Relaxed structures from a DFT study of interstitial H near the interface of ZrO2/SiO2 on Si(001)

They can include metastable forms and reference structures, such as a clean host or a free molecule. Learned potentials proposed many of the starting structures, and made any amorphous part.

A periodic cell (H5O130Si122Zr33, charge -1), relaxed in r2SCAN:
290
Lattice="10.8885 0 0 0 10.8885 0 1.0815 -0.3679 38.1182" pbc="T T T"
O 2.841 2.724 0.169
O 8.315 8.108 0.25
Si 4.027 3.846 0.27
Si 9.46 9.262 0.296
Si 1.579 1.723 0.42
Si 2.013 7.058 0.361
Si 4.116 9.402 0.442
Si 7.198 6.959 0.515
Si 7.52 1.793 0.573
Si 9.186 3.579 0.619
Si 2.825 0.056 1.633
Si 5.674 2.778 1.649
Si 0.25 8.141 1.556
Si 8.485 0.02 1.739
Si 3.03 5.463 1.71
Si 8.31 5.379 1.819
Si 5.635 8.193 1.764
Si 0.101 2.759 1.869
Si 4.275 1.382 2.989
Si 9.79 6.791 3.014
Si 1.533 9.527 3.015
Si 1.567 4.159 3.075
Si 4.337 6.798 3.137
Si 7.035 9.571 3.068
Si 9.785 1.295 3.217
Si 6.923 4.094 3.171
Si 5.629 0.028 4.402
Si 2.932 2.743 4.39
Si 2.913 8.185 4.404
Si 8.409 8.165 4.388
Si 8.347 2.704 4.462
Si 0.22 5.486 4.456
Si 5.644 5.464 4.546
Si 0.26 10.834 4.512
Si 1.61 1.374 5.806
Si 6.981 1.361 5.806
Si 4.252 4.082 5.823
Si 9.735 4.091 5.795
Si 1.569 6.843 5.804
Si 7.059 6.834 5.821
Si 4.286 9.541 5.783
Si 9.737 9.498 5.818
Si 8.363 -0.004 7.14
Si 2.953 0.019 7.182
Si 0.216 2.728 7.154
Si 5.637 2.731 7.163
Si 2.912 5.472 7.16
Si 8.394 5.45 7.185
Si 0.207 8.158 7.188
Si 5.665 8.19 7.159
Si 9.719 1.361 8.503
Si 1.562 4.115 8.52
Si 7.001 4.084 8.524
Si 4.297 6.81 8.519
Si 1.572 9.53 8.525
Si 7.029 9.545 8.533
Si 4.315 1.38 8.551
Si 9.745 6.808 8.565
Si 5.696 0.027 9.898
Si 11.059 -0.019 9.86
Si 8.351 2.709 9.882
Si 2.955 2.785 9.87
Si 5.651 5.447 9.892
Si 11.098 5.443 9.916
Si 2.953 8.182 9.885
Si 8.369 8.176 9.911
Si 1.561 1.383 11.111
Si 9.685 4.084 11.233
Si 1.587 6.822 11.25
Si 4.355 9.539 11.23
Si 7.029 1.362 11.32
Si 4.319 4.107 11.307
Si 6.991 6.814 11.26
Si 9.709 9.538 11.301
Si 2.968 0.088 12.44
Si 11.062 2.658 12.477
Si 2.967 5.519 12.642
Si 8.339 5.457 12.619
Si 11.113 8.175 12.615
Si 8.333 -0.035 12.733
Si 5.682 2.733 12.697
Si 5.682 8.186 12.666
Si 1.533 4.045 13.754
Si 1.67 9.61 13.787
Si 4.281 1.316 13.969
Si 9.783 1.328 13.976
Si 9.735 6.816 13.971
Si 7.014 4.119 14.084
Si 4.256 6.926 14.086
Si 7.005 9.484 14.192
Si 2.63 2.524 15.113
Si 10.94 5.187 15.117
Si 0.56 0.187 15.209
Si 8.727 2.963 15.255
Si 3.283 8.782 15.266
Si 5.1 10.406 15.279
Si 5.848 5.774 15.359
Si 8.248 7.853 15.503
O 1.571 1.395 15.642
O 9.848 4.086 15.717
O 7.066 6.77 15.801
H 0.846 5.821 16.191
O 3.063 3.332 16.451
O 8.19 2.189 16.588
O 11.207 10.256 16.608
H 5.377 -0.047 16.678
O 2.5 8.67 16.73
O 5.094 5.436 16.759
O 8.923 8.121 16.978
Si 1.296 9.38 17.591
O 6.487 3.598 17.896
Si 2.591 3.399 18.004
O 10.028 5.939 18.011
Si 7.859 2.753 18.079
O 1.069 4.007 18.094
Si 5.316 4.682 18.169
Si 9.79 7.53 18.237
O 11.238 8.255 18.258
O 9.233 3.506 18.545
O 2.659 1.919 18.62
O 3.832 4.226 18.674
Si 10.509 4.53 18.686
O 1.975 10.285 18.739
O 7.419 1.577 19.067
O 5.952 5.616 19.321
Si 2.066 0.78 19.593
O 9.01 7.789 19.652
O 11.446 1.276 19.951
O 6.613 10.151 20.072
O 10.761 4.797 20.245
Si 7.507 0.605 20.352
O 9.105 0.302 20.493
Si 6.4 5.267 20.848
O 2.944 0.611 20.928
Si 10.373 1.062 21.123
O 7.85 4.61 21.093
Si 9.218 8.066 21.252
Zr 5.95 8.887 21.441
O 5.305 4.225 21.472
O 6.39 6.74 21.533
O 10.42 9.013 21.564
O 3.25 5.807 21.71
O 7.065 1.253 21.751
O 4.088 8.274 21.781
O 10.022 2.46 21.928
Zr 9.747 4.519 21.875
O 9.358 6.659 22.104
O 7.892 8.657 22.081
O 2.902 3.182 22.214
Si 3.915 4.429 22.241
O 1.531 7.709 22.244
O 11.015 0.321 22.413
Si 3.02 7.242 22.416
O 5.249 10.407 22.697
Zr 3.239 1.075 22.857
O 11.329 4.83 23.204
Zr 0.686 9.27 23.192
Zr 7.614 6.724 23.38
O 2.582 10.004 23.415
Zr 6.554 0.916 23.671
O 4.914 2.046 23.737
O 1.636 1.824 23.808
O 6.485 5.108 23.847
O 3.867 4.691 23.883
O 8.881 4.91 23.978
O 5.887 7.723 24.047
Zr 10.446 1.582 24.055
O 8.41 2.043 24.09
O 3.367 7.298 24.09
Zr 1.911 3.839 24.23
Zr 4.414 9.31 24.329
Zr 10.451 6.036 24.824
O 11.476 7.865 24.769
O 10.651 10.644 24.825
O 8.763 7.482 24.862
Zr 5.045 6.008 25.037
O 6.306 10.154 24.968
Zr 7.523 3.675 25.072
O 3.802 0.341 25.284
O 11.028 3.131 25.332
O 1.418 5.5 25.551
O 6.593 1.688 25.706
O 5.624 4.081 25.931
O 2.756 3.05 25.978
Zr 4.608 2.244 26.113
Zr 2.143 7.336 26.116
O 3.742 8.751 26.213
O 6.737 6.26 26.375
O 3.776 6.037 26.611
O 8.639 9.733 26.637
O 9.823 6.012 26.705
Zr 8.324 7.572 26.888
Zr 10.533 10.451 26.904
Zr 6.814 10.606 26.887
O 1.529 0.81 27.002
O 8.038 3.73 26.985
O 1.282 9.13 27.033
O 9.967 1.508 27.099
Zr 0.975 2.752 27.242
Zr 3.039 10.43 27.169
O 4.837 0.658 27.568
O 6.511 8.74 27.68
Zr 6.494 4.822 27.913
O 5.035 3.236 28.177
O 1.873 6.887 28.184
O 9.954 7.92 28.215
O 7.397 1.044 28.325
O 10.428 3.952 28.33
O 2.342 3.735 28.443
Zr 8.929 2.494 28.528
Zr 3.282 5.519 28.629
O 7.997 6.135 28.636
Zr 9.948 5.876 28.933
O 5.232 6.186 28.94
O 10.594 10.377 28.975
O 2.763 9.745 29.129
Zr 11.699 8.55 29.17
Zr 5.699 1.713 29.371
O 0.864 1.904 29.474
O 7.264 3.419 29.537
Zr 5.823 8.156 29.523
O 5.571 10.365 29.879
O 3.778 1.432 30.053
O 11.112 6.914 30.29
Zr 2.364 2.888 30.373
O 9.219 1.875 30.452
O 2.993 5.024 30.522
O 7.414 8.1 30.573
Zr 10.86 0.514 30.756
O 4.272 8.217 30.81
Zr 3.827 10.273 30.824
O 9.515 4.663 30.928
O 11.594 9.388 31.056
O 5.82 2.442 31.422
Zr 7.891 3.228 31.575
O 1.826 0.975 31.761
O 1.044 3.732 31.776
Si 10.568 4.515 32.139
Si 7.763 8.362 32.13
O 3.472 3.326 32.282
O 7.064 4.917 32.285
O 2.396 7.199 32.402
O 9.194 7.745 32.427
Zr 11.205 7.883 32.37
O 7.631 9.933 32.432
H 5.073 9.636 32.474
O 9.959 0.234 32.555
Zr 2.529 5.197 32.628
Si 4.774 2.488 32.675
O 7.785 1.696 32.835
O 11.216 5.806 32.846
O 2.817 9.756 32.801
O 4.139 0.993 32.968
O 6.538 7.586 32.958
Si 8.455 0.26 33.121
Si 2.573 0.429 33.111
O 4.743 5.952 33.147
Zr 4.128 8.037 33.083
O 9.775 3.581 33.256
Si 6.378 5.945 33.292
O 5.412 3.173 34.015
O 11.139 8.77 34.159
O 1.859 0.767 34.492
O 2.459 5.22 34.606
O 8.246 0.043 34.74
O 7.185 5.821 34.715
Si 9.976 3.427 34.905
O 3.445 7.666 34.976
O 11.496 2.881 35.289
O 8.781 2.495 35.446
O 3.47 2.476 35.533
O 9.63 4.891 35.493
O 9.258 7.449 35.488
Si 1.928 1.924 35.621
Si 5.094 2.733 35.556
Si 2.479 6.5 35.59
Si 10.746 8.142 35.574
Si 8.482 6.04 35.674
Si 7.812 1.221 35.75
O 6.195 1.528 35.766
O 11.853 7.012 35.912
O 5.415 3.773 36.784
O 10.795 9.219 36.829
O 1.842 1.242 37.101
O 2.899 5.924 37.067
O 7.86 5.972 37.184
O 8.186 0.762 37.252
H 10.763 3.644 37.417
H 5.857 9.612 37.36
O 4.111 7.907 38.087

A periodic cell (H5O130Si122Zr33, charge -1), relaxed in r2SCAN:
290
Lattice="10.8885 0 0 0 10.8885 0 1.0815 -0.3679 38.1182" pbc="T T T"
O 2.859 2.713 0.207
Si 4.036 3.842 0.332
O 8.321 8.103 0.253
Si 9.463 9.261 0.298
Si 1.593 1.712 0.438
Si 2.006 7.025 0.385
Si 4.108 9.368 0.441
Si 7.214 6.945 0.517
Si 7.517 1.789 0.576
Si 9.192 3.568 0.622
Si 2.832 0.034 1.639
Si 0.25 8.131 1.563
Si 8.483 0.014 1.741
Si 5.686 2.765 1.683
Si 8.319 5.366 1.829
Si 3.027 5.452 1.752
Si 5.639 8.173 1.762
Si 0.104 2.747 1.877
Si 4.279 1.362 3.002
Si 9.794 6.782 3.025
Si 1.536 9.514 3.025
Si 1.562 4.143 3.098
Si 7.036 9.559 3.069
Si 9.785 1.285 3.223
Si 6.935 4.088 3.19
Si 4.345 6.793 3.156
Si 5.634 0.012 4.413
Si 2.935 2.725 4.402
Si 2.918 8.178 4.419
Si 8.41 8.156 4.394
Si 8.355 2.694 4.476
Si 0.22 5.477 4.472
Si 0.262 10.824 4.519
Si 5.65 5.455 4.561
Si 6.986 1.349 5.815
Si 1.612 1.36 5.817
Si 4.256 4.069 5.832
Si 9.739 4.081 5.81
Si 1.574 6.833 5.815
Si 7.064 6.826 5.833
Si 4.291 9.532 5.798
Si 9.74 9.487 5.825
Si 8.368 -0.015 7.149
Si 2.957 0.009 7.193
Si 0.222 2.717 7.166
Si 5.642 2.719 7.172
Si 8.398 5.441 7.197
Si 2.917 5.46 7.169
Si 0.211 8.149 7.196
Si 5.669 8.18 7.172
Si 9.723 1.351 8.512
Si 1.568 4.105 8.53
Si 7.005 4.073 8.534
Si 4.301 6.799 8.528
Si 1.575 9.52 8.534
Si 7.034 9.536 8.543
Si 4.319 1.372 8.561
Si 9.75 6.799 8.575
Si 5.7 0.018 9.907
Si 11.063 -0.029 9.869
Si 8.355 2.699 9.89
Si 2.961 2.776 9.879
Si 5.655 5.437 9.901
Si 11.104 5.434 9.925
Si 2.957 8.172 9.893
Si 8.374 8.168 9.92
Si 1.567 1.373 11.119
Si 9.69 4.075 11.24
Si 4.359 9.53 11.238
Si 7.034 1.353 11.328
Si 4.324 4.099 11.317
Si 1.592 6.813 11.258
Si 6.995 6.805 11.268
Si 9.714 9.529 11.31
Si 2.973 0.079 12.448
Si 11.068 2.649 12.483
Si 8.344 5.449 12.625
Si 11.118 8.166 12.623
Si 8.338 -0.043 12.74
Si 5.687 2.724 12.705
Si 2.973 5.511 12.65
Si 5.686 8.177 12.673
Si 1.538 4.037 13.76
Si 1.675 9.601 13.796
Si 4.286 1.307 13.977
Si 9.789 1.319 13.98
Si 9.74 6.808 13.976
Si 7.018 4.112 14.089
Si 4.261 6.919 14.094
Si 7.01 9.476 14.198
Si 2.635 2.516 15.119
Si 10.947 5.18 15.123
Si 0.564 0.179 15.216
Si 8.734 2.957 15.255
Si 3.288 8.775 15.275
Si 5.106 10.399 15.287
Si 5.852 5.766 15.365
Si 8.252 7.844 15.506
O 1.575 1.388 15.647
O 9.854 4.079 15.72
O 7.07 6.762 15.808
H 0.853 5.814 16.196
O 3.066 3.323 16.457
O 8.198 2.18 16.587
O 11.212 10.251 16.617
H 5.384 -0.055 16.685
O 2.507 8.668 16.741
O 5.095 5.43 16.764
O 8.93 8.115 16.979
Si 1.3 9.375 17.601
O 6.491 3.588 17.888
Si 2.593 3.389 18.01
O 10.034 5.933 18.012
Si 7.864 2.746 18.075
O 1.072 3.999 18.099
Si 5.319 4.67 18.171
Si 9.796 7.523 18.237
O 11.243 8.247 18.262
O 9.234 3.502 18.545
O 2.659 1.909 18.625
O 3.836 4.215 18.678
Si 10.512 4.524 18.689
O 1.976 10.278 18.753
O 7.425 1.569 19.059
O 5.957 5.598 19.325
Si 2.071 0.774 19.607
O 9.011 7.782 19.65
O 0.567 1.273 19.974
O 6.629 10.144 20.059
O 10.761 4.79 20.248
Si 7.518 0.601 20.346
O 9.115 0.3 20.49
O 2.955 0.605 20.937
Si 6.399 5.253 20.854
Si 10.375 1.058 21.139
O 7.85 4.602 21.109
Si 9.223 8.059 21.248
Zr 5.965 8.877 21.421
O 5.303 4.213 21.48
O 6.386 6.732 21.528
O 10.424 9.007 21.56
O 7.075 1.254 21.74
O 3.263 5.801 21.708
O 10.024 2.457 21.943
Zr 9.753 4.513 21.883
O 4.103 8.278 21.868
O 9.358 6.654 22.101
O 7.893 8.651 22.074
O 2.88 3.185 22.218
O 1.534 7.702 22.236
Si 3.912 4.416 22.251
O 10.999 0.311 22.435
Si 3.015 7.222 22.43
O 5.271 10.396 22.668
Zr 3.231 1.084 22.87
O 11.33 4.832 23.217
Zr 0.683 9.256 23.196
Zr 7.615 6.714 23.378
O 2.57 9.998 23.414
Zr 6.538 0.92 23.653
O 4.908 2.049 23.68
O 1.625 1.827 23.821
O 3.863 4.678 23.893
O 6.479 5.108 23.858
O 8.877 4.903 23.975
O 5.888 7.712 24.042
Zr 10.44 1.571 24.079
O 8.408 2.025 24.102
O 3.351 7.262 24.102
Zr 1.904 3.836 24.244
Zr 4.418 9.277 24.264
Zr 10.439 6.024 24.843
O 11.474 7.843 24.762
O 8.756 7.473 24.862
O 10.651 10.632 24.851
Zr 5.041 6.014 25.048
O 6.285 10.157 24.954
Zr 7.513 3.666 25.065
O 3.789 0.356 25.251
O 11.021 3.128 25.349
O 1.408 5.49 25.575
O 6.556 1.707 25.683
O 5.623 4.1 25.946
O 2.749 3.048 26.001
Zr 2.137 7.325 26.121
Zr 4.614 2.295 26.19
O 3.739 8.739 26.157
O 6.706 6.303 26.387
O 3.771 6.027 26.632
O 8.624 9.741 26.637
O 9.808 6.019 26.722
Zr 8.307 7.584 26.893
Zr 10.517 10.441 26.921
Zr 6.786 10.623 26.87
O 1.514 0.799 26.996
O 8.043 3.774 26.958
O 1.268 9.121 27.013
Zr 3.048 10.447 27.05
O 9.981 1.502 27.129
Zr 0.974 2.748 27.262
O 4.813 0.659 27.568
O 6.505 8.775 27.718
Zr 6.477 4.84 27.924
O 7.396 1.076 28.248
O 5.017 3.282 28.202
O 1.878 6.879 28.209
O 9.953 7.937 28.212
O 10.439 3.947 28.333
Zr 8.9 2.508 28.518
O 2.333 3.749 28.476
Zr 3.296 5.514 28.643
O 7.98 6.183 28.633
Zr 9.912 5.864 28.944
O 5.211 6.254 28.976
O 2.785 9.636 29.03
O 10.612 10.363 29.036
Zr 11.696 8.53 29.157
Zr 5.74 1.695 29.468
O 0.983 1.841 29.493
O 7.276 3.505 29.461
Zr 5.824 8.212 29.555
O 5.466 10.368 29.889
O 3.781 1.422 30.092
O 11.067 6.943 30.31
O 9.393 1.979 30.431
Zr 2.403 2.901 30.391
H 7.201 1.397 30.625
O 3.028 5.03 30.572
O 7.421 8.147 30.592
Zr 3.626 10.282 30.688
Zr 10.893 0.524 30.77
O 9.455 4.698 30.891
O 4.416 8.351 31.048
O 0.919 9.375 31.078
O 5.636 2.806 31.435
Zr 7.789 3.126 31.495
O 0.98 3.741 31.694
O 1.961 0.869 31.817
Si 10.492 4.499 32.095
Si 7.691 8.392 32.166
O 7.116 4.915 32.287
Zr 11.15 7.891 32.348
O 9.797 0.105 32.438
O 3.299 3.309 32.451
O 2.38 7.21 32.459
O 9.16 7.875 32.468
O 7.393 9.933 32.531
Zr 2.406 5.17 32.63
Si 4.746 2.683 32.767
O 11.156 5.804 32.801
O 7.707 1.707 32.898
O 3.268 9.841 32.877
O 6.501 7.56 32.98
Si 8.335 0.243 33.116
O 4.311 1.142 33.123
Si 2.803 0.485 33.178
O 9.801 3.547 33.25
O 4.742 5.907 33.178
Zr 4.09 7.908 33.153
Si 6.393 5.892 33.297
O 5.401 3.373 34.097
O 11.207 8.727 34.167
O 1.98 0.751 34.517
O 2.375 5.21 34.612
O 7.196 5.817 34.729
O 8.245 0.049 34.75
Si 10.004 3.419 34.891
O 3.409 7.603 35.028
O 11.522 2.85 35.278
O 8.819 2.495 35.464
O 9.664 4.892 35.469
O 9.264 7.45 35.474
Si 1.968 1.928 35.639
O 3.49 2.535 35.591
Si 5.111 2.811 35.602
Si 2.427 6.448 35.641
Si 10.752 8.137 35.586
Si 7.818 1.246 35.746
O 6.209 1.596 35.742
Si 8.505 6.029 35.667
O 11.825 6.997 35.99
O 10.787 9.228 36.828
O 5.437 3.807 36.861
O 1.867 1.236 37.114
O 2.873 5.862 37.103
O 7.901 5.951 37.184
O 8.158 0.776 37.255
H 10.768 3.638 37.42
H 5.839 9.577 37.352
O 4.106 7.866 38.088

A periodic cell (H5O130Si122Zr33, charge -1), relaxed in r2SCAN:
290
Lattice="10.8885 0 0 0 10.8885 0 1.0815 -0.3679 38.1182" pbc="T T T"
O 2.894 2.74 0.181
O 8.343 8.122 0.247
Si 4.073 3.865 0.303
Si 9.489 9.275 0.287
Si 1.628 1.738 0.404
Si 2.024 7.039 0.392
Si 4.128 9.381 0.438
Si 7.231 6.971 0.527
Si 7.54 1.8 0.571
Si 9.209 3.584 0.62
Si 2.851 0.055 1.623
Si 0.268 8.147 1.564
Si 8.507 0.026 1.734
Si 5.706 2.781 1.669
Si 3.055 5.462 1.742
Si 8.336 5.383 1.827
Si 5.657 8.194 1.769
Si 0.131 2.757 1.855
Si 4.296 1.379 2.991
Si 9.81 6.796 3.023
Si 1.555 9.534 3.016
Si 1.583 4.153 3.085
Si 7.057 9.577 3.069
Si 9.809 1.3 3.211
Si 6.951 4.101 3.184
Si 4.362 6.805 3.154
Si 5.648 0.027 4.407
Si 2.949 2.736 4.395
Si 2.932 8.192 4.411
Si 8.424 8.167 4.393
Si 8.373 2.706 4.466
Si 0.238 5.485 4.462
Si 0.277 10.837 4.513
Si 5.664 5.465 4.558
Si 1.625 1.372 5.812
Si 7 1.362 5.808
Si 4.268 4.08 5.827
Si 9.753 4.092 5.803
Si 1.587 6.844 5.808
Si 7.075 6.836 5.83
Si 4.303 9.543 5.791
Si 9.754 9.499 5.821
Si 8.377 -0.005 7.143
Si 2.966 0.016 7.189
Si 0.23 2.725 7.161
Si 5.652 2.728 7.167
Si 8.408 5.448 7.192
Si 2.926 5.47 7.164
Si 0.22 8.157 7.191
Si 5.677 8.188 7.167
Si 9.73 1.359 8.509
Si 1.575 4.114 8.524
Si 7.011 4.081 8.53
Si 4.308 6.807 8.525
Si 1.582 9.527 8.531
Si 7.041 9.545 8.536
Si 4.327 1.378 8.556
Si 9.757 6.806 8.569
Si 5.704 0.021 9.903
Si 11.067 -0.024 9.866
Si 8.357 2.704 9.887
Si 2.964 2.781 9.873
Si 5.659 5.442 9.899
Si 11.107 5.438 9.92
Si 2.96 8.177 9.892
Si 8.377 8.173 9.914
Si 1.568 1.38 11.115
Si 9.69 4.082 11.236
Si 4.362 9.534 11.236
Si 7.033 1.356 11.326
Si 4.325 4.101 11.313
Si 1.592 6.816 11.256
Si 6.998 6.812 11.264
Si 9.713 9.533 11.306
Si 2.975 0.085 12.444
Si 11.062 2.651 12.479
Si 2.969 5.509 12.648
Si 8.344 5.456 12.623
Si 11.114 8.166 12.62
Si 8.333 -0.043 12.738
Si 5.683 2.724 12.703
Si 5.684 8.176 12.673
Si 1.529 4.038 13.758
Si 1.673 9.603 13.782
Si 4.281 1.311 13.982
Si 9.782 1.322 13.977
Si 9.735 6.812 13.982
Si 7.014 4.116 14.081
Si 4.258 6.912 14.092
Si 7.002 9.477 14.199
Si 2.62 2.515 15.12
Si 10.939 5.179 15.127
Si 0.556 0.172 15.204
Si 8.723 2.96 15.252
Si 3.277 8.765 15.264
Si 5.094 10.395 15.288
Si 5.845 5.758 15.371
Si 8.239 7.845 15.512
O 1.566 1.378 15.646
O 9.846 4.076 15.722
O 7.058 6.76 15.808
H 0.844 5.807 16.205
O 3.031 3.333 16.457
O 8.164 2.191 16.578
O 11.193 10.228 16.594
H 5.372 -0.064 16.688
O 2.479 8.632 16.718
O 5.099 5.406 16.772
O 8.905 8.114 16.99
Si 1.278 9.348 17.577
O 6.455 3.556 17.941
Si 2.558 3.389 18.011
O 9.998 5.923 18.015
Si 7.839 2.723 18.08
O 1.039 3.997 18.113
Si 5.292 4.654 18.189
Si 9.768 7.514 18.248
O 11.219 8.235 18.26
O 2.622 1.903 18.612
O 9.204 3.486 18.55
O 3.801 4.21 18.681
Si 10.475 4.518 18.7
O 1.97 10.259 18.712
O 7.43 1.507 19.033
O 5.91 5.587 19.351
Si 2.029 0.752 19.568
O 8.989 7.771 19.664
O 11.4 1.219 19.92
O 6.575 10.107 20.072
Si 7.481 0.553 20.333
O 10.711 4.787 20.26
O 9.072 0.242 20.518
O 2.9 0.586 20.908
Si 6.355 5.232 20.876
Si 10.349 1.018 21.114
O 7.802 4.569 21.109
Si 9.175 8.037 21.268
O 5.272 4.188 21.518
Zr 5.892 8.855 21.455
O 6.343 6.697 21.575
O 10.38 8.978 21.595
O 7.025 1.24 21.712
O 4.033 8.226 21.737
O 3.217 5.764 21.785
O 10.001 2.424 21.901
Zr 9.694 4.481 21.887
O 9.311 6.627 22.115
O 7.846 8.627 22.088
O 2.867 3.151 22.241
Si 3.888 4.388 22.299
O 1.485 7.651 22.295
O 11.019 0.296 22.404
Si 2.989 7.219 22.448
O 5.229 10.368 22.704
Zr 3.159 1.022 22.837
O 11.272 4.782 23.213
Zr 11.539 9.237 23.211
Zr 7.571 6.702 23.404
O 2.551 9.959 23.383
Zr 6.572 0.891 23.632
O 4.872 1.989 23.717
O 1.6 1.808 23.827
O 6.442 5.078 23.932
Zr 10.418 1.559 24.044
O 3.85 4.619 23.953
O 8.84 4.907 23.987
O 8.408 2.043 24.054
O 3.352 7.29 24.117
O 5.858 7.713 24.084
Zr 1.851 3.836 24.255
Zr 4.374 9.308 24.396
Zr 10.416 6.042 24.822
O 11.434 7.877 24.813
O 10.591 10.624 24.834
O 8.716 7.485 24.87
O 6.252 10.199 24.993
Zr 7.497 3.669 25.127
Zr 5.021 6.004 25.106
O 3.673 0.332 25.254
O 10.973 3.095 25.357
O 1.385 5.505 25.517
O 6.61 1.739 25.625
Zr 4.539 2.22 25.84
O 2.701 3.029 26.019
O 5.567 4.055 26.073
Zr 2.117 7.352 26.156
O 3.703 8.798 26.245
O 6.662 6.311 26.452
O 3.729 6.064 26.645
O 8.602 9.741 26.64
O 9.759 5.993 26.688
Zr 6.836 -0.178 26.892
Zr 8.273 7.588 26.903
Zr 10.502 10.41 26.911
O 1.412 0.781 26.986
O 7.978 3.763 27.023
O 1.269 9.141 27.059
O 9.871 1.448 27.174
Zr 0.885 2.729 27.266
Zr 3.019 10.552 27.282
O 4.884 0.796 27.368
O 6.444 8.903 27.742
Zr 6.47 4.862 28.057
O 1.704 6.707 28.138
O 9.954 7.937 28.15
O 10.362 3.927 28.308
O 7.206 1.145 28.428
O 2.228 3.699 28.48
Zr 8.816 2.498 28.566
O 4.854 3.532 28.61
Zr 3.284 5.416 28.613
O 8.007 6.216 28.649
Zr 9.943 5.863 28.887
O 5.166 6.328 28.989
O 2.942 9.153 28.972
O 3.186 0.878 29.143
Zr 0.841 8.468 29.115
O 10.628 10.318 29.054
Zr 5.312 1.624 29.341
Zr 5.674 8.273 29.533
O 11.671 1.952 29.608
O 7.415 3.67 29.561
O 5.283 10.489 29.949
O 11.04 6.98 30.309
Zr 2.416 2.851 30.375
O 9.183 1.833 30.463
O 2.913 5.077 30.527
O 7.298 8.205 30.554
Zr 3.371 10.195 30.63
Zr 10.847 0.524 30.738
H 4.056 1.928 30.758
O 9.615 4.657 30.917
O 1.12 9.402 31.019
O 4.413 8.413 31.135
O 5.938 2.587 31.436
Zr 7.931 3.29 31.567
O 2.104 0.929 31.727
O 1.119 3.686 31.849
Si 10.64 4.505 32.138
Si 7.709 8.46 32.093
O 3.553 3.422 32.339
O 7.159 5.027 32.282
O 9.199 7.947 32.329
Zr 11.205 7.909 32.313
O 9.927 0.097 32.498
O 2.436 7.252 32.489
O 7.484 10.017 32.452
Zr 2.56 5.203 32.634
Si 4.922 2.661 32.704
O 11.26 5.846 32.79
O 7.877 1.762 32.872
O 3.25 9.9 32.903
O 6.566 7.654 33.008
Si 8.436 0.28 33.11
Si 2.878 0.564 33.153
O 4.383 1.189 33.175
O 4.788 5.987 33.181
Zr 4.114 8.004 33.195
O 9.841 3.619 33.279
Si 6.432 5.995 33.309
O 5.526 3.387 34.056
O 11.213 8.723 34.142
O 1.986 0.88 34.436
O 2.442 5.226 34.617
O 8.276 0.065 34.737
O 7.21 5.861 34.741
Si 10.038 3.463 34.922
O 3.426 7.638 35.064
O 11.563 2.932 35.302
O 8.867 2.508 35.47
O 9.667 4.925 35.504
O 9.275 7.481 35.467
Si 2.02 2.005 35.609
O 3.547 2.598 35.551
Si 5.175 2.847 35.559
Si 2.45 6.464 35.646
Si 10.773 8.147 35.57
Si 7.858 1.259 35.739
O 6.252 1.614 35.732
Si 8.514 6.067 35.686
O 11.834 6.994 35.968
O 5.489 3.832 36.835
O 10.821 9.236 36.816
O 1.927 1.272 37.066
O 2.876 5.876 37.114
O 8.193 0.783 37.248
O 7.898 5.992 37.194
H 5.862 9.581 37.347
H 10.782 3.657 37.42
O 4.128 7.876 38.092
